DFT results

| compound | symmetry | system | theory | remark | magnetization M [μB per atom] |
|---|---|---|---|---|---|
| Co2Ni3Pd3 | P2/m | - | r2SCAN | - | 0.9 |
| Fe4RhPd2Ni | P4/mmm | - | r2SCAN | - | 1.8 |
| In2MnZnF6 | Fm-3m | -3% uniaxial deformation along [110], cell otherwise fixed | PBEsol | - | 0.5 |
| Mn2S3 | R-3c | -1.5% biaxial strain in the (0001) plane | v2-sregTM | - | 0.0 |
| Fe5CoNi6 | Immm | constrained to the Fe5CoPt6 lattice | r2SCAN | - | 1.9 |
| RuFeCoGa | P4/nmm | - | v2-sregTM | - | 1.0 |
| YRu3AlBi | P-6m2 | - | AM05 | - | 0.0 |
| Pd3Co7 | C2/m | - | r2SCAN | - | 1.5 |
| Co2NiCu | P2_1/m | under uniaxial strain of +1.5% in the [100] direction | r2SCAN | - | 1.1 |
| EuOBr | P4/nmm | under uniaxial strain of +1.6% in the [001] direction | r²SCAN+D3(BJ) | - | 2.0 |
| FeRh3 | P6_3/mmc | - | TM | not the ground state | 0.9 |
| Fe4IrRhSi2 | P-4m2 | - | r2SCAN | - | 1.3 |